{"formula": "HfNb5C4 (hafnium niobium carbide)", "sg": "C2/m, #12", "case": "(1 0 0) slab, 19.9 Å slab", "xc": "DFT (r2SCAN)", "surface energy [J/m2]": 2.3}
{"formula": "Hf-Ru compound Hf2Ru", "sg": "P4/mmm, #123", "case": "(1 0 1) slab, 12.3 Å slab", "xc": "HSEsol", "remark": "doubtful: it includes the strain energy of another functional's geometry", "surface energy [J/m2]": 2.5}
{"formula": "Ta-Mo-Rh compound Ta3Mo2Rh", "sg": "P4/mmm, #123", "case": "(1 0 1) slab, 9.1 Å slab", "xc": "DFT (r2SCAN)", "surface energy [J/m2]": 3.0}
{"formula": "ZrNi2Si2 (zirconium nickel silicide)", "sg": "I4/mmm, #139", "case": "(1 0 0) slab, 11.2 Å slab", "xc": "SevenNet-l3i5 (machine-learned potential)", "surface energy [J/m2]": 1.7}
{"formula": "Sr-Pt-Ga compound SrPtGa", "sg": "P-6m2, #187", "case": "(11-20) slab, 8.6 Å slab", "xc": "hybrid DFT (HSE06)", "remark": "doubtful: it includes the strain energy of another functional's geometry", "surface energy [J/m2]": 0.8}
{"formula": "KICl2", "sg": "C2/c", "case": "(001) surface, 8.7 Å film", "xc": "DFT (r2SCAN)", "surface energy [J/m2]": 0.1}
{"formula": "AlB3N4", "sg": "R3m, #160", "case": "(11-20) slab, 6.7 Å slab", "xc": "HSE12", "remark": "doubtful: it includes the strain energy of another functional's geometry", "surface energy [J/m2]": 1.5}
{"formula": "Pt-Zn-Ga compound Pt2ZnGa2", "sg": "P4/mbm, #127", "case": "(1 0 0) slab, 13.9 Å slab", "xc": "PET-OMat-S (machine-learned potential)", "surface energy [J/m2]": 1.2}
{"formula": "CaPb4S5 (calcium lead sulfide)", "sg": "Immm, #71", "case": "(0 1 0) slab, 8.8 Å slab", "xc": "HSEsol", "remark": "doubtful: it includes the strain energy of another functional's geometry", "surface energy [J/m2]": 0.3}
{"formula": "half-Heusler LuPtSb", "sg": "F-43m", "case": "(110) surface, 9.1 Å film", "xc": "DFT (r2SCAN)", "remark": "doubtful: it includes the strain energy of another functional's geometry", "surface energy [J/m2]": 1.3}
{"formula": "BaSr2Sc2O6 (barium strontium scandium oxide)", "sg": "I4/mmm, #139", "case": "(1 0 1) slab, 12.0 Å slab", "xc": "hybrid DFT (HSE06)", "surface energy [J/m2]": 0.7}
{"formula": "SbSc2Se", "sg": "Pnma, #62", "case": "(1 0 0) slab, 6.8 Å slab", "xc": "SevenNet-0 (machine-learned potential)", "surface energy [J/m2]": 1.0}
{"formula": "Ta-V-W compound Ta3VW4", "sg": "P4/mmm, #123", "case": "(1 1 0) slab, 9.0 Å slab", "xc": "hybrid DFT (HSE06)", "remark": "doubtful: it includes the strain energy of another functional's geometry", "surface energy [J/m2]": 3.2}
{"formula": "Fe-Ni compound Fe2Ni7", "sg": "P-31m, #162", "case": "(0001) slab, 6.0 Å slab", "xc": "hybrid DFT (HSE06)", "remark": "doubtful: it includes the strain energy of another functional's geometry", "surface energy [J/m2]": 1.6}
{"formula": "Sr-Mg-Al compound Sr3Mg2Al4", "sg": "C2/m, #12", "case": "(0 1 0) slab, 7.2 Å slab", "xc": "DFT-PBEsol", "surface energy [J/m2]": 0.8}
{"formula": "NPTi3", "sg": "Cmcm, #63", "case": "(1 1 0) slab, 6.0 Å slab", "xc": "DFT (LDA)", "remark": "doubtful: it includes the strain energy of another functional's geometry", "surface energy [J/m2]": 2.7}